{"compound": "zirconium(IV) molybdate", "space_group": "No. 12", "system": "Sc_Zr defect, 1 in 4", "method": "DFT (LDA)", "remark": "doubtful: the cells may differ in a second way, such as a distortion that only some of them made, so their differences needn't come from the stated change", "calculated largest energy gap near the Fermi level [eV]": 3.135, "calculated energy gap between occupied and unoccupied states [eV]": 0.000}
{"compound": "Al5As4Sb", "space_group": "No. 8", "system": "neutral Va_Al defect (site 5 of 5), 50-atom cell", "method": "DFT-HSE06", "remark": "doubtful", "calculated largest energy gap near the Fermi level [eV]": 1.074, "net μ_spin per cell [μ_B]": 0.500, "largest atomic spin magnetic moment [μ_B]": 0.297}
{"compound": "Ge7Si", "space_group": "Pm", "system": "neutral Ge interstitial, 64-atom cell", "method": "B3PW91", "remark": "doubtful", "calculated largest energy gap near the Fermi level [eV]": 0.391, "net μ_spin per cell [μ_B]": 0.000, "largest atomic spin magnetic moment [μ_B]": 0.002}
{"compound": "SnSi6C7", "space_group": "R3", "method": "DFT-PBEsol", "calculated largest energy gap near the Fermi level [eV]": 1.418, "calculated energy gap between occupied and unoccupied states [eV]": 1.418}
{"compound": "Rb2Ag2SeTe", "space_group": "No. 187", "system": "Pb_Ag defect (next to 3 Te), 1 in 8", "method": "DFT-r2SCAN", "calculated largest energy gap near the Fermi level [eV]": 0.845, "calculated energy gap between occupied and unoccupied states [eV]": 0.000}
{"compound": "K2CuP", "space_group": "Cmcm", "system": "Ag substituting for Cu, 1 in 8", "method": "DFT-HSE06", "calculated largest energy gap near the Fermi level [eV]": 1.875, "calculated energy gap between occupied and unoccupied states [eV]": 1.875}
{"compound": "Pb3Cd5S6Te2", "space_group": "No. 8", "method": "EV93", "calculated largest energy gap near the Fermi level [eV]": 1.388, "calculated energy gap between occupied and unoccupied states [eV]": 1.388}
{"compound": "2H-barium nickel trioxide", "space_group": "No. 194", "system": "Mo_Ni defect, 25% Mo", "method": "AM05", "calculated largest energy gap near the Fermi level [eV]": 0.559, "calculated energy gap between occupied and unoccupied states [eV]": 0.559}